r2SCAN+D3(BJ) run on triclinic Rh2BaF12 (space group #2), neutral Rh monovacancy (V_Rh), 30-atom host supercell finished: net spin moment of the cell = 9 μB, largest spin moment on one atom = 1.164 μB
r2SCAN+D3(BJ) run on monoclinic strontium dialuminate (space group #15), K incorporated on the Sr sublattice (K_Sr), 1/4 substitution finished: net spin moment of the cell = 1 μB, largest spin moment on one atom = 0.445 μB
DFT-r2SCAN run on cubic La2BaO4 (space group #227), Hf incorporated on the La sublattice (Hf_La), 1/8 substitution (remark: doubtful) finished: net spin moment of the cell = 0.698 μB, largest spin moment on one atom = 0.082 μB
MS-B86bl run on rhombohedral VScMg2O6 (space group #146), neutral Sc monovacancy (v_Sc), 40-atom host supercell finished: net spin moment of the cell = 2.999 μB, largest spin moment on one atom = 0.584 μB
DFT-r2SCAN run on NaAgN2O4 (space group Fdd2), neutral O vacancy (3-fold site), 32-atom cell finished: net spin moment of the cell = 2 μB
N12 run on Li2CoSnS4 (space group Pc), Ni substituting for Li (site 2 of 2), 1 in 8 finished: net spin moment of the cell = 13 μB, largest spin moment on one atom = 2.177 μB
BEEF-vdW run on trigonal Pb2K2AsSb (space group #156), neutral Sb monovacancy (V_Sb), 24-atom host supercell (remark: doubtful: the moment doesn't fit the electron count, so bands are partly filled on this k-mesh) finished: net spin moment of the cell = 0.748 μB, largest spin moment on one atom = 0.063 μB
DFT-r2SCAN run on Ni3Sn-type InNi3, Cu incorporated on the Ni sublattice (Cu_Ni), 1/18 substitution (remark: doubtful) finished: net spin moment of the cell = 3.612 μB
DFT-PBEsol run on zinc aluminate spinel (space group #227), Rh incorporated on the Zn sublattice (Rh_Zn), 1/8 substitution finished: net spin moment of the cell = 3 μB, largest spin moment on one atom = 2.100 μB
r2SCAN+D3(BJ) run on rhombohedral aluminium carbide, Na incorporated on the Al sublattice (Na_Al) (1-fold site), Na doping level: 2.78% (remark: doubtful: the moment doesn't fit the electron count, so bands are partly filled on this k-mesh) finished: net spin moment of the cell = 1.778 μB, largest spin moment on one atom = 0.464 μB
MS1 run on zinc-blende beryllium selenide (space group #216), Sn incorporated on the Se sublattice (Sn_Se), 1/27 substitution finished: net spin moment of the cell = 1.998 μB, largest spin moment on one atom = 0.624 μB
DFT-PBEsol run on BiInO3 (space group R3c), Ge substituting for Bi, 1 in 8 finished: net spin moment of the cell = 1 μB, largest spin moment on one atom = 0.189 μB